{"compound": "In3N2As", "space_group": "Imm2, no. 44", "method": "DFT (PBE)", "density of states within about 0.2 eV of the Fermi level [states/eV per atom]": 0.089}
{"compound": "In2CTe", "space_group": "R-3m, no. 166", "system": "at p = 1.5 GPa", "method": "RPBE", "density of states within about 0.2 eV of the Fermi level [states/eV per atom]": 0.320, "mean Fermi velocity [10⁵ m/s]": 8.186}
{"compound": "BaYSiH", "space_group": "P-6m2", "method": "DFT (PBEsol)", "remark": "doubtful", "density of states within about 0.2 eV of the Fermi level [states/eV per atom]": 0.083}
{"compound": "Cu3Ni3In2Sb2", "space_group": "Pmm2, no. 25", "system": "biaxial ε∥ = -3.6%, (001) plane", "method": "DFT (r2SCAN)", "remark": "doubtful: the k-mesh, or the interpolation on it, may be too coarse", "density of states within about 0.2 eV of the Fermi level [states/eV per atom]": 0.333}